compound & symmetry & case & functional & remark & result \\
\hline
NaCu$_4$S$_4$ & P-3m1, no. 164 & r2SCAN structure & HSE06 & - & mean Fermi velocity 5.49 ×10⁵ m/s \\
glassy InGaZnO$_4$ & - & In atom (bonded to 5 O and 1 H; to 6 O without the defect; 1.90 Å from the defect) at interstitial H (charge -1; as H on metal; nearest metals In at 1.9 Å, In at 1.9 Å, Ga at 2.8 Å, Ga at 2.8 Å and Zn at 3.2 Å) & LAK on r²SCAN geometries & such values missed their lab check, which had only other elements; a learned potential made the glass; usually not the lowest form at this charge; includes a lasting rearrangement of the glass & quadrupole coupling C_Q of ¹¹⁵In -74 MHz \\
isolated bismuth adatom on an unsupported 2H-WSe$_2$ monolayer & - & - & rev-vdW-DF2 & not checked against measurements & formation energy when neutral (from solid Bi) 2.45 eV \\
methylated a-SiO$_2$ representing SiOCH, with surface densities of 2.8 nm⁻² for Si-CH$_3$ and 1.4 nm⁻² for OH & - & reaction O-H* + Mo(MeCp)(CO)2(NO) → O-Mo(CO)2(NO)* + MeCpH (Mo(MeCp)(CO)2(NO) = dicarbonyl(methylcyclopentadienyl)(nitrosyl)molybdenum), 1.45 nm² cell, gas at 10 Pa & transition-state theory on rev-vdW-DF2//r²SCAN+rVV10 & this method missed its lab check on sticking probabilities; one patch of a glass that a learned potential made; the slab may have a lower form & log10 of the net rate per site in s⁻¹, ignoring competing reactions (150 °C) -9.0; log10 of the net rate per site in s⁻¹, ignoring competing reactions (250 °C) -7.6; log10 of the net rate per site in s⁻¹, ignoring competing reactions (350 °C) -6.7; log10 of the net rate per site in s⁻¹, ignoring competing reactions (450 °C) -6.0 \\
Al$_3$Y & P6$_3$/mmc, no. 194 & stoichiometric crystal & RPBE + transition-state theory with r²SCAN vibrations & the same calculation in r2SCAN missed its lab check on diffusion in compounds; a lower path may exist & Arrhenius activation energy at 300 °C of the net-transport (not tracer) diffusivity of whole formula units (in the basal plane) 4.89 eV; log10 of the net-transport (not tracer) diffusivity of whole formula units in cm²/s at 100 °C (in the basal plane) -63.1; log10 of the net-transport (not tracer) diffusivity of whole formula units in cm²/s at 300 °C (in the basal plane) -40.1; log10 of the net-transport (not tracer) diffusivity of whole formula units in cm²/s at 400 °C (in the basal plane) -33.7 \\
NEt3 adsorbed on amorphous HfO2 with 6.7 OH per nm² & - & coverage 0.84 per nm², intact & rev-vdW-DF2//r²SCAN+rVV10 & not checked against measurements; one small patch, and a learned potential made the glass & adsorption energy (negative if bound) -0.85 eV \\
monoclinic ZrO$_2$ & - & substitutional copper on the zirconium site (Cu$_{\mathrm{Zr}}$), charge +2, spin 3/2, about C1 symmetry, nucleus: Cu with 4 O at 1.80 to 1.84 Å, part of the defect, 1.84 Å from the atom with the most spin & DD-PBE0 on HSE06 geometries & a lower, rearranged state exists; the ground state is unsure & net spin on the atom (in its Voronoi cell) 0.012 electrons \\
(10-14) surface of MgCl$_2$ & - & reaction Mg(py)* + 2 Cl* → Mg vacancy + MgCl2(py)(g) (py = pyridine) at a top Mg atom (originally bonded to 5 Cl), 1.56 nm² cell & HSE06-D3(BJ)//r²SCAN+rVV10 & not checked against measurements & desorption energy of the etch product 3.24 eV \\